| Compound | Symmetry | System | Functional | Remark | Result |
|---|---|---|---|---|---|
| Ru (0001), bare | - | MoCl5 adsorbed on a full inhibitor layer of bis(dimethylamino)dimethylsilane (bound by SiMe2(NMe2)2 → SiC6H17N2* + ½ H2; 1.9 per nm²), less one molecule per cell,, simulation cell cross-section 1.57 nm² | r²SCAN+rVV10 | - | closest approach of the molecule's Cl to any surface Ru atom 2.44 Å; closest approach of the molecule's Mo to any surface Ru atom 2.42 Å; precursor Mo height relative to the top of the undisturbed layer (highest heavy atom) -2.6 Å; net molecular charge in the adsorbed state (Bader partitioning) -1.44 e |
| amorphous In-Ga-Zn oxide (In:Ga:Zn = 2:1:3) | - | O atom (bonded to 3 In and 1 Zn; 3.70 Å from the defect) at interstitial H (charge -1; as a hydroxyl; nearest metals Zn at 2.3 Å, Zn at 2.4 Å, Zn at 2.5 Å, In at 2.5 Å and Zn at 2.7 Å) | LAK on r²SCAN geometries | such values missed their lab check; a learned potential made the glass; it may ionize in a larger cell; metals trap two of the electrons, and in HSE06 such forms are almost never as stable as charge +1; includes a lasting rearrangement of the glass | ¹⁷O quadrupolar coupling constant C_Q 1.46 MHz |
| monoclinic hafnium oxide | P2_1/c | Ti substituting for Hf adjacent to a vacancy on the O sublattice, charge +1, spin 1/2, on the O site with 3 Hf at a mean 2.08 Å, about C1 symmetry, nucleus: Hf with 7 O at 2.04 to 2.24 Å, 3.43 Å from the atom with the most spin | HSE06 | hardly checked against measurements for such a metal; the isotropic part lacks core polarization | hafnium-177 hyperfine interaction tensor eigenvalue closest to zero 5.41 MHz; ¹⁷⁷Hf principal hyperfine coupling constant (middle by magnitude) 5.72 MHz; largest-magnitude principal value of the ¹⁷⁷Hf hyperfine tensor 6.30 MHz |
| amorphous InGaZnO4 with a low mass density of 5.24 g cm⁻³ | - | O atom (neighbours Ga at 1.75 Å (which has 4 O), Zn at 1.90 Å (4 O), In at 2.16 Å (4 O); 3.3 Å from the defect) at an O vacancy holding one H (charge -1; as H on metal; the missing O was bonded to 2 In and 2 Zn; nearest metals In at 1.7 Å, Zn at 1.8 Å, In at 2.1 Å, Zn at 2.3 Å and Ga at 3.4 Å) | LAK on r²SCAN geometries | such values missed their lab check; a learned potential made the glass; it may ionize in a larger cell; metals trap two of the electrons, and in HSE06 such forms are almost never as stable as charge +1 | ¹⁷O quadrupolar coupling constant C_Q 4.29 MHz; quadrupolar asymmetry parameter ηQ 0.60 |
| a free-standing (100) film of 6 cation layers cut from rutile (P42/mnm) TiO2 | - | 2×2 cell, with 3 NH3 taken up on each face per 54 Å² cell | r²SCAN+rVV10 | not checked against measurements | vertical distance from cation layer 1 to cation layer 2, counted from the surface and averaged over the upper and lower faces 2.260 Å; vertical distance from cation layer 2 to cation layer 3, counted from the surface and averaged over the upper and lower faces 2.330 Å; vertical distance from cation layer 3 to cation layer 4, counted from the surface and averaged over the upper and lower faces 2.274 Å |
| reaction Ru(CH3C(CH)C(CH2)CH3)(CO)3* → Ru(CO)3* + CH3C(CH)C(CH2)CH3* on Ru/Si-terminated CsCl-type RuSi(110) | - | - | r²SCAN+rVV10//rev-vdW-DF2 | this method puts whole depositions too far uphill | reaction energy for separately adsorbed reactants and products -0.37 eV |
| gas-phase reaction Ru(C2H5)Cp(CO)2 + SiCl(OSiH3)3 → RuCpCl(CO)2 + Si(OSiH3)3(CH2CH3) | - | second reactant: a molecular model of a chloride; surface modeled: silica | transition-state theory with Eckart tunneling on ωB97M-V//ωB97X-D3(BJ) | not checked against measurements | log10 of the fraction of collisions leading to reaction at 100 °C (high-pressure limit) -31.8; log10 of the fraction of collisions leading to reaction at 200 °C (high-pressure limit) -26.8; log10 of the fraction of collisions leading to reaction at 300 °C (high-pressure limit) -23.6; log10 of the fraction of collisions leading to reaction at 400 °C (high-pressure limit) -21.3 |
| polar orthorhombic HfO2 (space group 29) with a cation-site Si fraction of 3.12% | - | zero stress, single Hf31SiO64 SQS, single domain, axis 1 ∥ long axis, axis 3 ∥ P (fluorite reference) | PBEsol | not checked against measurements | elastic modulus C44 85 GPa; elastic modulus C55 77 GPa; elastic modulus C66 117 GPa |
| SiO2 on (001) silicon (model 2) | - | Si atom (bonded to 1 H at 1.48 Å, 2 O at 1.61 to 1.64 Å and 1 Si at 2.36 Å; bonded to the added H; 0.6 Å into the Si from the interface) at a regular Si-Si bond with added 2 H (charge 0; 1.3 Å into the Si from the interface) in a stack | r²SCAN ΔSCF on HSE06 geometries | atoms' shifts narrowly missed their lab check; one small model of the interface; atoms move off their sites; the named bond stays whole, and another breaks; the frozen core made Si's shifts 12% too large in test molecules | ΔBE(Si 2p) vs. the interior mean of defect-free Si 1.87 eV |
| gas-phase protolysis Ir(MeCp)(cod) + CH3OH → Ir(CH3O)(cod) + MeCpH | - | MeCpH: 1-methylcyclopentadiene, cod: 1,5-cyclooctadiene | PBE0-D3(BJ)//ωB97X-D3(BJ) | the same calculation in ωB97M-V missed its lab check on activation energies; the saddle lies below the separated products; part of the path wasn't followed, so the barrier may be higher | activation enthalpy ΔH‡ at 298 K for the singlet pathway from isolated reactants 98.7 kJ mol⁻¹ |
| an extra Cu atom in amorphous Al2SiO5 | - | charge 0, mean over cells' lowest sites | DD-PBE0 on r²SCAN geometries | not checked against measurements; a learned potential made the glass | solution energy relative to an isolated Cu atom -0.35 eV |
| SiCl4 adsorbed on Si(100)-(2×1), with one OH and one H on each dimer, and every OH on the same side of the row | - | coverage 0.85 per nm², intact | r²SCAN+rVV10 | - | surface preparation energy (distortion to the adsorption geometry) 0.02 eV; adsorbate deformation energy 0.00 eV; adsorbate-surface interaction energy E_int at the adsorbed geometry -0.38 eV; E_ads,nl (nonlocal dispersion part of the adsorption energy) -0.26 eV; zero-point energy change upon adsorption (ΔZPE) 0.01 eV; highest harmonic ν̃ of the adsorbate 611 cm-1 |
| the reaction N(CH3)2* → CH3NCH2* + H* on Al-terminated θ-CuAl2(001) | - | - | harmonic transition-state theory on rev-vdW-DF2 | this method missed its lab check on barriers; the barrier may be too low, as DFT didn't follow the whole path | log10 of the forward rate coefficient in s⁻¹ at 200 °C 4.2; log10 of the forward rate coefficient in s⁻¹ at 300 °C 5.8; log10 of the forward rate coefficient in s⁻¹ at 400 °C 6.9; log10 of the reverse reaction rate per site in s⁻¹ at unit coverages and 300 °C 3.4 |
| α-cristobalite SiO2(101) slab terminated by 4.9 single Si–OH groups per nm² of surface | - | etch step (*O)3SiF + CF4(g) → (*O)2SiF2 + *OCF3 (CF4 breaking the Si-O back bond), supercell cross-section 1.63 nm² | r²SCAN+rVV10 | not checked against measurements | initial-state adsorption energy Ead (negative for binding) -0.24 eV; relative energy of the product (separated reactants = 0) 0.28 eV |
| extra Na atom in hydrogenated amorphous silicon carbide (SiC:H) with 42% H | - | +1 charge state, average over supercells | r2SCAN | not checked against measurements; the glass is a bond-switching model | activation barrier for moving 10 Å from the ground-state site 0.75 eV |
| Cl substituting for Al at the Σ3 (111)[1-10] symmetric tilt grain boundary in CsCl-type RhAl | - | substituting on the most compressed Al site, one solute atom per 0.61 nm² | r2SCAN | not checked against measurements; the solute relaxes over 1 Å off that site | energy change on moving the solute from a substitutional site in bulk RhAl to the segregation site -0.53 eV |
| dissociative electron capture by Pd(PF3)3 in the gas phase giving Pd(PF3)2 + PF3⁻ | - | - | r²SCAN-D4//ωB97X-D3(BJ) | not checked against measurements | thermodynamic threshold energy at 0 K 1.31 eV |
| Si3Ge:Al (P-4m2, [Al] = 7.5×10²⁰ cm⁻³, 6.25% of Ge sites) | - | long-range-ordered alloy, periodic impurities in the neutral charge state, lattice vectors from r2SCAN before doping, defect point group -42m | r2SCAN | not checked against measurements | average bond length around Al 2.420 Å; Al displacement from the substitutional site 0.00 Å; avg. NN bond length of the replaced host atom (undoped) 2.396 Å |
| Ni2Al3 | P-3m1 | (11-21) face, outer planes as cut: Ni/Al/Ni/Al at depths of 0.0/0.3/0.5/0.9 Å, axes: 4.0 × 4.0 × 4.9 Å | rev-vdW-DF2 | not checked against measurements | surface energy (at mid-range chemical potentials) 2.50 J m⁻²; surface energy (Al-poor limit) 2.41 J m⁻²; surface energy (Al-rich limit) 2.60 J m⁻² |
| the gas-phase dissociative electron attachment e⁻ + Re(O)Me → ReMe⁻ + O | - | - | B2GP-PLYP-D3(BJ)//ωB97X-D3(BJ) | not checked against measurements; includes a large, rough spin-orbit shift | thermodynamic threshold energy at 0 K 6.20 eV |
| the reaction COOH* → CO2* + H* on Si-terminated MnP-type RhSi(011) (axes b < a < c) | - | - | RPBE//rev-vdW-DF2 | - | reaction barrier measured from the adsorbed reactant 0.81 eV |
| substitutional Y on the Ru site in amorphous Ru50Ta50 | - | site average | r2SCAN | a learned potential made the glass | Bader charge on the Y atom 1.33 e; Bader volume of Y 13.1 Å3; local moment on the Y atom 0.0 μB; minimum interatomic distance to Y 2.66 Å |
| reaction MoCp(CO)2(NO)* → Mo(CO)2(NO)* + (Cp)* on Mo(110) precovered with 4.6 H per nm² | - | cell cross-section 1.75 nm^2 | rev-vdW-DF2 | this method missed its lab check on clean surfaces' barriers; DFT didn't follow the whole path | reaction barrier measured from the adsorbed reactant 2.80 eV; transition-state energy referenced to the vapour-phase reactant -3.28 eV |
| amorphous phase of In-Ga-Zn-O with 1:1:2 cation stoichiometry | - | In atom (bonded to 5 O at 2.08 to 2.31 Å), pristine structure from quench run 4 | HSE06 on r²SCAN geometries | such values missed their lab check, which had only other elements; a learned potential made the glass | C_Q(¹¹⁵In) 188 MHz |